Calculations on elpasolite Cs2LiLaCl6 [Fm-3m] (at 1 GPa) with DFT (PBE) (remark: without LO-TO splitting) yield a maximum zone-center phonon frequency (no LO-TO splitting) of 274 cm⁻¹.